[r²SCAN+rVV10] antipolar o-Hf0.5Zr0.5O2 (001) film (Pbca, freestanding, 6 cation layers thick), indexed with a = 10.0 Å, b = 5.2 Å, c = 5.1 Å, alternating Hf/Zr planes, +3% in-plane biaxial strain, unpassivated (remark: the same calculation in HSE06 missed its lab check; it may have no barrier to the lower form; only metastable; the k-mesh can miss a band edge): bulk-based ionization potential (IP) of the surface with higher E_vac = 8.31 eV, depth of the bulk valence band maximum below the lower of the two surface vacuum levels = 8.15 eV
[ωB97X-D3(BJ)] gas-phase abstraction from Sn(CH3)4 by CF3 to form Sn(CH2)(CH3)3 and CHF3: C–H interatomic distance for the bond that reacts in the first reactant = 1.10 Å, Mayer's bond order for the reacting carbon-hydrogen bond in the first-listed reactant = 0.95, q(Sn) (Hirshfeld, reactant 1) = 0.52 e, q(C) at the reaction center of reactant 1 (Hirshfeld) = -0.26 e
[optB88-vdW//rev-vdW-DF2] conversion of Al(CH3CH(CH2)CH3)3* and RuCl4* into Al(CH3CH(CH2)CH3)3Cl* and RuCl3* on aluminum/ruthenium-terminated RuAl(110) (remark: the same calculation in rev-vdW-DF2 missed its lab check; only an estimate, as no saddle converged; further bonds break past the saddle): ETS − EIS, with the reactants adsorbed separately as the initial state = 1.56 eV
[r²SCAN on r²SCAN+rVV10 geometries] clean monoclinic HfO2(001) slab, surface Hf atom (bonded to 5 O, and to N of the adsorbate; 0.8 Å below the adsorbate-free surface's top heavy atom) beside intact adsorbed N2H4, coverage 0.95 × 10¹⁴ cm⁻² (remark: the surface is metastable, as it has a lower form): net Bader charge of the hafnium atom in the ground state = 2.59 e, Bader charge on Hf in the core-hole state, including the charge of the hole = 2.71 e
[LAK on r²SCAN geometries] a-InGaO (In:Ga = 2:1), O atom (neighbours In at 2.03 Å (which has 4 O), In at 2.04 Å (4 O), In at 2.12 Å (6 O); 1.82 Å from the defect) at an O vacancy (charge +2; the missing O was bonded to 3 In and 1 Ga; nearest metals In at 2.3 Å, Ga at 2.4 Å, In at 2.5 Å, In at 3.2 Å and Ga at 3.5 Å) (remark: such values missed their lab check; a learned potential made the glass): C_Q(¹⁷O) = 4.86 MHz, EFG asymmetry parameter η = 0.30
[optB88-vdW//rev-vdW-DF2] scission of Al(C2H5)2Br* into Al(C2H5)Br* and C2H5* on Al-terminated ZrAl3 (110) in the D0₂₃ (ZrAl3-type) structure (remark: the same calculation in rev-vdW-DF2 missed its lab check; no saddle, as the path falls straight to the products): Ea along the proposed path (from the adsorbed reactant) = 0.02 eV, highest energy on the proposed pathway, relative to the vapor-phase reactant = -1.65 eV
[PBEsol on HSE06 geometries] zircon-type ZrSiO4, P–N complex (P_Si–N_O), charge +1, spin 1/2, about Cs symmetry, nucleus: Zr with 7 O at 2.12 to 2.42 Å and 1 N at 2.33 Å, 2.33 Å from the atom with the most spin (remark: the isotropic part lacks core polarization): b(⁹¹Zr) (axial hf coupling, A∥ = a + 2b) = 0.43 MHz
[ωB97X-D3(BJ)] intermediate of the gas-phase oxidative addition TaHCp2 + N2H4 → TaH(NH2)2Cp2, spin triplet, original bonds retained alongside the new ones: ΔS with respect to the free reactants at 298 K and 1 bar = -160.8 J/(mol K), Hirshfeld charge of the first reactant fragment = -0.33 e, net spin population (α − β) on the first reactant moiety = 1.95